Compound	Symmetry	Case	Method	Remark	Result
Br in place of one Si atom in the top plane of the Si-terminated MnP-type RhSi(011) surface	-	axes b < a < c	BEEF-vdW on rescaled rev-vdW-DF2 geometries	the same calculation in rev-vdW-DF2 missed its lab check on pure metals; reference state: a whole plane shifted sideways, so it may depend on the slab's size	segregation energy relative to the equivalent site 4.2 Å below the surface (negative if this site is favored) -3.07 eV
silicon	Fd-3m	ordered alloy with As on 1 of 16 Si sites, neutral Si15As cell of symmetry F-43m, in shear on (111) along [11-2], other stresses relaxed	r²SCAN	-	true stress in shear at 1.4% strain 0.56 GPa; true stress in shear at 3.5% strain 1.28 GPa; true stress in shear at 7% strain 2.30 GPa; true stress in shear at 10.5% strain 3.29 GPa; true stress in shear at 14% strain 4.48 GPa; true stress in shear at 17.5% strain 5.65 GPa
the reaction Mo(CH2CHCH2)Cp(CO)2* → Mo(cyclo[CCHCHCHCH])(CH2CHCH2)(CO)2* + H* on Mo(110) precovered with 1.7 CH2CHCH2 per nm²	-	1.75 nm² cell	harmonic transition-state theory on optB88-vdW//rev-vdW-DF2	the same calculation in rev-vdW-DF2 missed its lab check on clean surfaces' barriers; may be too fast, as any rise to the separated fragments isn't counted	log10 of the probability of reaction per impinging gas molecule at 300 °C, provided the layer does not block it 0.0
gas-phase electron-impact dissociative ionization WSF + e⁻ → S⁺ + WF + 2e⁻	-	-	CCSD(T)//ωB97X-D3(BJ)	not checked against measurements	thermodynamic energy threshold E_thr at 0 K 15.94 eV